Relaxed structures from a DFT study of the reaction SiH4* → SiH3* + H* on Si-terminated MnP-type RhSi(011) (axes b < a < c) precovered with 4.4 PF3 per nm²

They can include metastable forms and reference structures, such as a clean host or a free molecule. Learned potentials proposed many of the starting structures, and made any amorphous part.

A slab (F21P7Rh48Si48), relaxed in rev-vdW-DF2 with the first 48 atoms held:
124
Lattice="13.2151 0 0 -5.5688 11.9845 0 0 0 25" pbc="T T F"
Si 12.645 1.027 6
Si 5.431 1.414 6
Si 7.949 4.023 6
Si 0.735 4.41 6
Si 3.253 7.019 6
Si 9.255 7.406 6
Si -1.443 10.016 6
Si 4.559 10.403 6
Rh 10.353 0.718 6.726
Rh 1.421 2.201 6.726
Rh 5.657 3.714 6.726
Rh 9.94 5.197 6.726
Rh 0.961 6.71 6.726
Rh 5.244 8.194 6.726
Rh -3.735 9.707 6.726
Rh 0.548 11.19 6.726
Rh 3.475 0.243 6.992
Rh 7.711 1.756 6.992
Rh -1.221 3.239 6.992
Rh 3.015 4.752 6.992
Rh 7.298 6.235 6.992
Rh -1.681 7.748 6.992
Rh 2.602 9.231 6.992
Rh 6.838 10.744 6.992
Si 3.701 2.543 7.718
Si 9.702 2.93 7.718
Si -0.995 5.539 7.718
Si 5.006 5.926 7.718
Si 7.524 8.535 7.718
Si 0.31 8.922 7.718
Si 2.828 11.531 7.718
Si -4.386 11.918 7.718
Si 0.161 2.173 8.795
Si 6.162 2.559 8.795
Si 8.68 5.169 8.795
Si 1.466 5.556 8.795
Si 3.984 8.165 8.795
Si -3.23 8.552 8.795
Si -0.712 11.161 8.795
Si 5.289 11.548 8.795
Rh 6.848 0.35 9.521
Rh 11.084 1.863 9.521
Rh 2.152 3.346 9.521
Rh 6.388 4.859 9.521
Rh -2.544 6.343 9.521
Rh 1.692 7.856 9.521
Rh 5.975 9.339 9.521
Rh -3.004 10.852 9.521
Rh 4.218 1.404 9.731
Rh 8.445 2.919 9.738
Rh -0.484 4.401 9.732
Rh 3.755 5.901 9.726
Rh 8.038 7.394 9.735
Rh -0.938 8.908 9.735
Rh 3.339 10.391 9.723
Rh 7.585 11.903 9.724
Si 9.118 0.708 10.464
Si 1.897 1.099 10.51
Si 4.467 3.676 10.53
Si 10.408 4.099 10.524
Si -0.24 6.674 10.505
Si 5.712 7.083 10.519
Si 8.3 9.666 10.5
Si 1.019 10.098 10.516
Si 5.608 0.466 11.645
Si 11.737 0.778 11.598
Si 0.893 3.454 11.609
Si 7.003 3.785 11.649
Si 9.419 6.442 11.63
Si 2.354 6.769 11.614
Si 4.731 9.434 11.605
Si -2.365 9.758 11.625
Rh 3.304 0.188 12.221
Rh -1.391 3.172 12.225
Rh 3.034 4.581 12.236
Rh 7.127 6.175 12.237
Rh -1.662 7.55 12.232
Rh 2.434 9.163 12.222
Rh 6.88 10.555 12.182
Rh 7.702 1.591 12.276
Rh 4.148 11.603 12.467
Rh 0.651 1.145 12.837
Rh 5.017 2.616 12.846
Rh 9.194 4.146 12.824
Rh 0.346 5.575 12.813
Rh 8.867 8.586 12.833
Rh -0.195 10.145 12.791
Rh 4.509 7.199 12.853
Si 0.568 7.921 12.947
Si 9.964 1.902 12.981
Si 2.681 2.351 12.981
Si -1.986 5.338 13.014
Si 6.547 8.364 12.955
Si -4.128 10.934 12.986
Si 1.875 11.334 13.018
Si 5.232 4.975 13.054
P -0.14 1.027 14.922
P 0.75 5.043 14.929
P 5.086 2.192 15.034
P 8.741 4.069 15.004
P 4.094 7.758 14.981
P 8.943 8.179 15.02
P -0.63 10.058 14.979
F 6.515 11.85 15.329
F 1.4 3.677 15.425
F 5.059 8.912 15.504
F -0.96 2.206 15.591
F 7.331 4.408 15.639
F 2.763 8.391 15.559
F -2.029 10.395 15.636
F 4.074 1.165 15.691
F 7.912 7.176 15.687
F 6.385 1.72 15.793
F 9.004 2.718 15.793
F 1.701 5.987 15.761
F -2.98 7.691 15.782
F -0.362 8.698 15.757
F 9.625 4.983 15.942
F -0.466 5.061 15.942
F 8.6 9.42 15.94
F 0.272 10.962 15.913
F 4.721 3.421 15.963
F 0.917 0.825 16.077
F 4.384 6.728 16.143
